| compound | case | theory | remark | result |
|---|---|---|---|---|
| aqueous cleavage of the Si-O bond of Si(OSiH3)2(O⁻)-OSiH3 (a cluster model of SiO2 in an alkali) by H3PO4 | extra explicit waters: 3, etchant: 1 M, mechanism: associative | ωB97M-V/SMD//B3LYP-D4 | this method missed its lab check; the change with temperature is unreliable | effective activation Gibbs energy at 80 °C (maximum rise above the lowest preceding minimum, reactants included) 55.0 kJ/mol; log₁₀(k_TST/s⁻¹) per bond (80 °C, [etchant] = 1 M) 4.7; effective activation Gibbs energy at 160 °C (maximum rise above the lowest preceding minimum, reactants included) 57.0 kJ/mol; log₁₀(k_TST/s⁻¹) per bond (160 °C, [etchant] = 1 M) 6.1 |
| cleavage of Si–P in Si(OH)3–PH2 by HF2⁻ (aq.), phosphorus-doped Si cluster model | extra explicit waters: 3, etchant: 1 M, mechanism: associative | ωB97M-V/SMD//B3LYP-D4 | this method missed its lab check; the change with temperature is unreliable | effective activation Gibbs energy at 80 °C (maximum rise above the lowest preceding minimum, reactants included) 55.8 kJ/mol; log₁₀(k_TST/s⁻¹) per bond (80 °C, [etchant] = 1 M) 4.6 |
| the aqueous cleavage of the Si-O bond of Si(CH3)F2-OSiH3 (a cluster model of a low-k organosilicate) by HF | 3 further explicit waters, etchant at 1 mol/L, associative path | ωB97M-V/SMD//B3LYP-D4 | this method missed its lab check; the change with temperature is unreliable | effective activation Gibbs energy at 80 °C (maximum rise above the lowest preceding minimum, reactants included) 62.4 kJ/mol; log₁₀(k_TST/s⁻¹) per bond (80 °C, [etchant] = 1 M) 3.6 |
| Ge-O bond breaking in the cluster Ge(GeH3)(OH)2-OGeH3, modelling the native oxide of germanium, by OH⁻ in aqueous solution | extra explicit waters: 3, etchant: 1 M, mechanism: associative | ωB97M-V/SMD//B3LYP-D4 | this method missed its lab check; the change with temperature is unreliable | effective activation Gibbs energy at 80 °C (maximum rise above the lowest preceding minimum, reactants included) 45.2 kJ/mol; log₁₀(k_TST/s⁻¹) per bond (80 °C, [etchant] = 1 M) 6.2 |
| aqueous oxidation of the Si-Si bond of SiH2(NH2)-SiH3 (a cluster model of silicon-rich nitride) by peracetic acid | stepwise oxidative pathway, 1 M etchant, 3 added explicit waters | ωB97M-V/SMD//B3LYP-D4 | this method missed its lab check; the change with temperature is unreliable; probably overstates the barrier, as another protonated group would leave first | effective activation Gibbs energy at 80 °C (maximum rise above the lowest preceding minimum, reactants included) 45.2 kJ/mol; log₁₀(k_TST/s⁻¹) per bond (80 °C, [etchant] = 1 M) 6.2 |
| reaction of H3O⁺(aq) with the SiO2 model cluster Si(OH)3-OSi(OH)2F that hydrolyzes the Si–O bond | extra explicit waters: 3, etchant: 1 M, mechanism: associative | ωB97M-V/SMD//B3LYP-D4 | this method missed its lab check; the change with temperature is unreliable; a structure keeps a stray imaginary mode; probably too high, as the hydronium must stay beside the bond | effective activation Gibbs energy at 80 °C (maximum rise above the lowest preceding minimum, reactants included) 101.1 kJ/mol; log₁₀(k_TST/s⁻¹) per bond (80 °C, [etchant] = 1 M) -2.1; effective activation Gibbs energy at 160 °C (maximum rise above the lowest preceding minimum, reactants included) 118.8 kJ/mol; log₁₀(k_TST/s⁻¹) per bond (160 °C, [etchant] = 1 M) -1.4 |
| aqueous Si-Cl bond breaking on post-halogen-etch Si (Si(SiH3)3-Cl cluster) with NH3 as the attacking species | extra explicit waters: 3, etchant: 1 M, mechanism: associative | ωB97M-V/SMD//B3LYP-D4 | this method missed its lab check; the change with temperature is unreliable; rough, as its top isn't a saddle | effective activation Gibbs energy at 80 °C (maximum rise above the lowest preceding minimum, reactants included) 50.5 kJ/mol; log₁₀(k_TST/s⁻¹) per bond (80 °C, [etchant] = 1 M) 5.4 |
| oxidation of the Si–Ge bond in SiGe (modeled as a SiH(GeH3)2-GeH3 cluster) by H2O2 together with F⁻ in aqueous solution | 3 additional explicit water molecules, 1 M preassociated etchant, stepwise oxidation | ωB97M-V/SMD//B3LYP-D4 | this method missed its lab check; the change with temperature is unreliable; ωB97M-V's barriers for Ge and SiGe are far above those from measured etch rates | effective activation Gibbs energy at 80 °C (maximum rise above the lowest preceding minimum, reactants included) 119.6 kJ/mol; decadic logarithm of the Eyring–Polanyi rate per bond in s⁻¹ at 80 °C with the pre-formed etchant complex at 1 mol dm⁻³ -4.8 |
| aqueous cleavage of the Si-O bond of Si(CH2CH2CF3)(CH3)2-OSiH3 (a cluster model of a silylated oxide or low-k film) by acid hydrolysis with H3O⁺ | extra explicit waters: 3, etchant: 1 M, mechanism: associative | ωB97M-V/SMD//B3LYP-D4 | this method missed its lab check; the change with temperature is unreliable; probably too high, as the hydronium must stay beside the bond | effective activation Gibbs energy at 80 °C (maximum rise above the lowest preceding minimum, reactants included) 108.4 kJ/mol; log₁₀(k_TST/s⁻¹) per bond (80 °C, [etchant] = 1 M) -3.2; effective activation Gibbs energy at 160 °C (maximum rise above the lowest preceding minimum, reactants included) 124.0 kJ/mol; log₁₀(k_TST/s⁻¹) per bond (160 °C, [etchant] = 1 M) -2.0 |
| H3PO4-aided aqueous reaction of water with the SiGe model cluster GeH2(OH)-SiH3 that breaks the Ge–Si bond | direct mechanism with no adduct intermediate, 3 additional explicit waters, etchant concentration 1 mol/L | ωB97M-V/SMD//B3LYP-D4 | this method missed its lab check; the change with temperature is unreliable; ωB97M-V's barriers for Ge and SiGe are far above those from measured etch rates | effective activation Gibbs energy at 80 °C (maximum rise above the lowest preceding minimum, reactants included) 182.5 kJ/mol; log₁₀(k_TST/s⁻¹) per bond (80 °C, [etchant] = 1 M) -14.1; effective activation Gibbs energy at 160 °C (maximum rise above the lowest preceding minimum, reactants included) 198.1 kJ/mol; log₁₀(k_TST/s⁻¹) per bond (160 °C, [etchant] = 1 M) -10.9 |
| aqueous Si–C bond cleavage in the low-k SiCOH model cluster Si(OSiH3)2(OH)–CH3 by H2O with the assistance of ethylenediamine | extra explicit waters: 3, etchant: 1 M, mechanism: associative | ωB97M-V/SMD//B3LYP-D4 | this method missed its lab check; the change with temperature is unreliable | effective activation Gibbs energy at 80 °C (maximum rise above the lowest preceding minimum, reactants included) 164.4 kJ/mol; log₁₀(k_TST/s⁻¹) per bond (80 °C, [etchant] = 1 M) -11.4 |
| aqueous oxidation of the Si-C bond of Si(OH)2F-CH3 (a cluster model of a low-k organosilicate) by peracetic acid | stepwise oxidative pathway, 1 M etchant, 3 added explicit waters | ωB97M-V/SMD//B3LYP-D4 | this method missed its lab check; the change with temperature is unreliable; B3LYP-D4 and ωB97M-V disagree, so the saddle may be misplaced; probably too high, as this functional overestimates saddles with a long O-O bond | effective activation Gibbs energy at 80 °C (maximum rise above the lowest preceding minimum, reactants included) 163.8 kJ/mol; log₁₀(k_TST/s⁻¹) per bond (80 °C, [etchant] = 1 M) -11.4 |
| aqueous cleavage of the Si-O bond of Si(CH3)2-O in the ring Si(CH3)2O(SiH2O)3 (a cluster model of a low-k organosilicate) by F⁻ | extra explicit waters: 3, etchant: 1 M, mechanism: associative | ωB97M-V/SMD//B3LYP-D4 | this method missed its lab check; the change with temperature is unreliable | effective activation Gibbs energy at 80 °C (maximum rise above the lowest preceding minimum, reactants included) 90.2 kJ/mol; log₁₀(k_TST/s⁻¹) per bond (80 °C, [etchant] = 1 M) -0.5 |
| the aqueous cleavage of the Si-C bond of Si(OH)F2-CH2SiH3 (a cluster model of SiC or SiCO) by HF with H3O⁺ | 3 further explicit waters, etchant at 1 mol/L, its parts already together, associative path | ωB97M-V/SMD//B3LYP-D4 | this method missed its lab check; the change with temperature is unreliable | effective activation Gibbs energy at 80 °C (maximum rise above the lowest preceding minimum, reactants included) 154.8 kJ/mol; decadic logarithm of the Eyring–Polanyi rate per bond in s⁻¹ at 80 °C with the pre-formed etchant complex at 1 mol dm⁻³ -10.0 |
| aqueous cleavage of the Ti-N bond of Ti(NH2)3-NHTi(NH2)3 (a cluster model of a nitrogen-rich nitride of Ti) by water | +3 explicit H2O, pure H2O, hydrolysis | ωB97M-V/SMD//B3LYP-D4 | this method missed its lab check; the change with temperature is unreliable; the metal has fewer neighbors than in many solids, so may react far more easily than its film; the metal may hold too few waters; ωB97M-V's barriers on metals are below measured ones; forms with a further bridge, which can be much lower, were left out | effective activation Gibbs energy at 80 °C (maximum rise above the lowest preceding minimum, reactants included) 30.2 kJ/mol; log10 k (Eyring, per bond, k in s⁻¹, 80 °C, pure water) 8.4; effective activation Gibbs energy at 160 °C (maximum rise above the lowest preceding minimum, reactants included) 30.9 kJ/mol |
| the aqueous cleavage of the Si-O bond of Si(OSiH3)(OH)2-OSiH3 (a cluster model of SiO2) by acid hydrolysis with H3O⁺ | 2 further explicit waters, etchant at 1 mol/L, associative path | ωB97M-V/SMD//B3LYP-D4 | this method missed its lab check; the change with temperature is unreliable; probably too high, as the hydronium must stay beside the bond | effective activation Gibbs energy at 80 °C (maximum rise above the lowest preceding minimum, reactants included) 92.7 kJ/mol; log₁₀(k_TST/s⁻¹) per bond (80 °C, [etchant] = 1 M) -0.8; effective activation Gibbs energy at 160 °C (maximum rise above the lowest preceding minimum, reactants included) 107.0 kJ/mol; log₁₀(k_TST/s⁻¹) per bond (160 °C, [etchant] = 1 M) 0.0 |
| the aqueous oxidation of the Si-Ge bond of SiH2(GeH3)-GeH3 (a cluster model of SiGe) by H2O2 | 1 further explicit water, etchant at 1 mol/L, one-step oxidation | ωB97M-V/SMD//B3LYP-D4 | this method missed its lab check; the change with temperature is unreliable; ωB97M-V's barriers for Ge and SiGe are far above those from measured etch rates | effective activation Gibbs energy at 80 °C (maximum rise above the lowest preceding minimum, reactants included) 148.8 kJ/mol; log₁₀(k_TST/s⁻¹) per bond (80 °C, [etchant] = 1 M) -9.1 |
| nucleophilic cleavage by F⁻ of the Si–N bond in the Si(OH)3-NH2 cluster model of Si3N4 in aqueous media | extra explicit waters: 6, etchant: 1 M, mechanism: associative | ωB97M-V/SMD//B3LYP-D4 | this method missed its lab check; the change with temperature is unreliable; ωB97M-V's Si-N barriers are far below those from measured etch rates | effective activation Gibbs energy at 80 °C (maximum rise above the lowest preceding minimum, reactants included) 47.3 kJ/mol; log₁₀(k_TST/s⁻¹) per bond (80 °C, [etchant] = 1 M) 5.9 |
| Si-H oxidation in SiH(GeH3)(OH)-H (SiGe model cluster) by CH3COOOH(aq) | stepwise oxidative pathway, 1 M etchant, 3 added explicit waters | ωB97M-V/SMD//B3LYP-D4 | this method missed its lab check; the change with temperature is unreliable | effective activation Gibbs energy at 80 °C (maximum rise above the lowest preceding minimum, reactants included) 116.5 kJ/mol; log₁₀(k_TST/s⁻¹) per bond (80 °C, [etchant] = 1 M) -4.4 |
| aqueous-phase reaction of H2O with GeH2(GeH3)-GeH3 (Ge cluster model) that breaks the Ge-Ge bond | neat H₂O, direct path not via an adduct, 6 added explicit H₂O | ωB97M-V/SMD//B3LYP-D4 | this method missed its lab check; the change with temperature is unreliable; rough, as its top isn't a saddle; ωB97M-V's barriers for Ge and SiGe are far above those from measured etch rates | effective activation Gibbs energy at 80 °C (maximum rise above the lowest preceding minimum, reactants included) 170.0 kJ/mol; log10 k (Eyring, per bond, k in s⁻¹, 80 °C, pure water) -12.3; effective activation Gibbs energy at 160 °C (maximum rise above the lowest preceding minimum, reactants included) 184.2 kJ/mol; log10 k (Eyring, per bond, k in s⁻¹, 160 °C, pure water) -9.3 |
| aqueous cleavage of the In-O bond of [In(OH)3-OSi(OH)3]⁻ (a cluster model of a silicate of In) by H2O2 (keeping its O-O bond) | 3 additional explicit water molecules, 1 M etchant, pathway in which the metal first binds the incoming group | ωB97M-V/SMD//B3LYP-D4 | this method missed its lab check; the change with temperature is unreliable; the metal has fewer neighbors than in many solids, so may react far more easily than its film; the metal may hold too few waters; ωB97M-V's barriers on metals are below measured ones; forms with a further bridge, which can be much lower, were left out | effective activation Gibbs energy at 80 °C (maximum rise above the lowest preceding minimum, reactants included) 41.1 kJ/mol; log₁₀(k_TST/s⁻¹) per bond (80 °C, [etchant] = 1 M) 6.8 |
| the aqueous oxidation of the Si-H bond of Si(SiH3)F2-H (a cluster model of silicon) by H2O2 with HCl | 3 further explicit waters, etchant at 1 mol/L, its parts already together, multistep oxidation | ωB97M-V/SMD//B3LYP-D4 | this method missed its lab check; the change with temperature is unreliable | effective activation Gibbs energy at 80 °C (maximum rise above the lowest preceding minimum, reactants included) 112.4 kJ/mol; decadic logarithm of the Eyring–Polanyi rate per bond in s⁻¹ at 80 °C with the pre-formed etchant complex at 1 mol dm⁻³ -3.8 |
| cleavage of the Si–N bond in the silicon nitride model cluster SiH(OH)2-NHSiH3 by aqueous OH⁻ in the presence of N(CH3)4⁺ | microsolvated by 3 additional H2O, c(preassociated etchant) = 1 mol/L, associative path | ωB97M-V/SMD//B3LYP-D4 | this method missed its lab check; the change with temperature is unreliable; ωB97M-V's Si-N barriers are far below those from measured etch rates | effective activation Gibbs energy at 80 °C (maximum rise above the lowest preceding minimum, reactants included) 63.8 kJ/mol; decadic logarithm of the Eyring–Polanyi rate per bond in s⁻¹ at 80 °C with the pre-formed etchant complex at 1 mol dm⁻³ 3.4 |
| oxidation of SiH-H at its Si-H bond, on an edge of an H-capped ten-atom cage cluster of silicon mimicking the (100) face, by H2O2 with HF in aqueous solution | 3 extra waters included explicitly, relative to the preassociated etchant at 1 M, single-step oxidation path | ωB97M-V/SMD//B3LYP-D4 | this method missed its lab check; the change with temperature is unreliable | effective activation Gibbs energy at 80 °C (maximum rise above the lowest preceding minimum, reactants included) 148.3 kJ/mol; decadic logarithm of the Eyring–Polanyi rate per bond in s⁻¹ at 80 °C with the pre-formed etchant complex at 1 mol dm⁻³ -9.1 |
| aqueous cleavage of the Si-H bond of Si(OSiH3)(SiH3)2-H (a cluster model of silicon's native oxide) by F⁻ with NH4⁺ | microsolvated by 3 additional H2O, c(preassociated etchant) = 1 mol/L, associative path | ωB97M-V/SMD//B3LYP-D4 | this method missed its lab check; the change with temperature is unreliable | effective activation Gibbs energy at 80 °C (maximum rise above the lowest preceding minimum, reactants included) 84.6 kJ/mol; decadic logarithm of the Eyring–Polanyi rate per bond in s⁻¹ at 80 °C with the pre-formed etchant complex at 1 mol dm⁻³ 0.4 |
| Si-Si bond cleavage in Si(OH)3-SiH2SiH3 (a cluster model of silicon) by HF2⁻ in aqueous solution | extra explicit waters: 3, etchant: 1 M, mechanism: associative | ωB97M-V/SMD//B3LYP-D4 | this method missed its lab check; the change with temperature is unreliable | effective activation Gibbs energy at 80 °C (maximum rise above the lowest preceding minimum, reactants included) 61.8 kJ/mol; log₁₀(k_TST/s⁻¹) per bond (80 °C, [etchant] = 1 M) 3.7 |
| the aqueous cleavage of the Si-Si bond of SiH2(NH2)-SiH3 (a cluster model of silicon-rich nitride) by F⁻ | 3 further explicit waters, etchant at 1 mol/L, associative path | ωB97M-V/SMD//B3LYP-D4 | this method missed its lab check; the change with temperature is unreliable | effective activation Gibbs energy at 80 °C (maximum rise above the lowest preceding minimum, reactants included) 78.1 kJ/mol; log₁₀(k_TST/s⁻¹) per bond (80 °C, [etchant] = 1 M) 1.3 |
| scission of the silicon–oxygen bond of Si(OH)3-OB(OH)2, a cluster model of borosilicate glass, by a pair of HF molecules in water | microsolvated by 3 additional H2O, c(preassociated etchant) = 1 mol/L, associative path | ωB97M-V/SMD//B3LYP-D4 | this method missed its lab check; the change with temperature is unreliable | effective activation Gibbs energy at 80 °C (maximum rise above the lowest preceding minimum, reactants included) 70.3 kJ/mol; decadic logarithm of the Eyring–Polanyi rate per bond in s⁻¹ at 80 °C with the pre-formed etchant complex at 1 mol dm⁻³ 2.5 |
| NH4⁺-assisted Zr–O cleavage by aqueous HF2⁻ in the Zr(OH)3-OZr(OH)3 model of ZrO2 | with 3 extra waters treated explicitly, 1 mol L⁻¹ preassembled etchant, metal first coordinates the incoming group | ωB97M-V/SMD//B3LYP-D4 | this method missed its lab check; the change with temperature is unreliable; the metal has fewer neighbors than in many solids, so may react far more easily than its film; the metal may hold too few waters; ωB97M-V's barriers on metals are below measured ones; forms with a further bridge, which can be much lower, were left out | effective activation Gibbs energy at 80 °C (maximum rise above the lowest preceding minimum, reactants included) 47.2 kJ/mol; decadic logarithm of the Eyring–Polanyi rate per bond in s⁻¹ at 80 °C with the pre-formed etchant complex at 1 mol dm⁻³ 5.9 |
| the aqueous cleavage of the Ge-Ge bond of Ge(GeH3)2(OH)-GeH3 (a cluster model of germanium) by water (helped by NH3) | 3 further explicit waters, etchant at 1 mol/L, associative path | ωB97M-V/SMD//B3LYP-D4 | this method missed its lab check; the change with temperature is unreliable; ωB97M-V's barriers for Ge and SiGe are far above those from measured etch rates | effective activation Gibbs energy at 80 °C (maximum rise above the lowest preceding minimum, reactants included) 129.4 kJ/mol; log₁₀(k_TST/s⁻¹) per bond (80 °C, [etchant] = 1 M) -6.3 |
| aqueous-phase hydrolysis of the Ge-O linkage by water in the Ge(OH)3-OGe(OH)3 cluster representing GeO2 | associative route in pure H₂O, 6 explicit waters in addition to the reactants | ωB97M-V/SMD//B3LYP-D4 | this method missed its lab check; the change with temperature is unreliable | effective activation Gibbs energy at 80 °C (maximum rise above the lowest preceding minimum, reactants included) 53.9 kJ/mol; log10 k (Eyring, per bond, k in s⁻¹, 80 °C, pure water) 4.9; effective activation Gibbs energy at 160 °C (maximum rise above the lowest preceding minimum, reactants included) 73.6 kJ/mol; log10 k (Eyring, per bond, k in s⁻¹, 160 °C, pure water) 4.1 |
| the aqueous cleavage of the Mo-O bond of MoO2(OH)-OMoO2OH (a cluster model of MoO3) by OH⁻ | 2 further explicit waters, etchant at 1 mol/L, hydrolysis | ωB97M-V/SMD//B3LYP-D4 | this method missed its lab check; the change with temperature is unreliable; the metal has fewer neighbors than in many solids, so may react far more easily than its film; the metal may hold too few waters; ωB97M-V's barriers on metals are below measured ones; forms with a further bridge, which can be much lower, were left out | effective activation Gibbs energy at 80 °C (maximum rise above the lowest preceding minimum, reactants included) 25.4 kJ/mol; log₁₀(k_TST/s⁻¹) per bond (80 °C, [etchant] = 1 M) 9.1 |